First-principles data

- mercurous tungstate (space group #7): r2SCAN with independent particles and HSE06's gap Abbe number V_d 13.0, spread of the absorption onset energy E_onset between polarisations 0.29 eV, independent-particle electronic dielectric constant 5.59, theoretical maximum solar cell efficiency for a film 500 nm thick 1.2 %, α(589 nm) 0.00 per μm
- Cu₂BaO₄ (space group #65): r2SCAN+rVV10 with independent particles and HSE06's gap Abbe number V_d 12.8, spread of the absorption onset energy E_onset between polarisations 0.17 eV, independent-particle electronic dielectric constant 4.36, theoretical maximum solar cell efficiency for a film 500 nm thick 2.8 %, α(589 nm) 0.00 per μm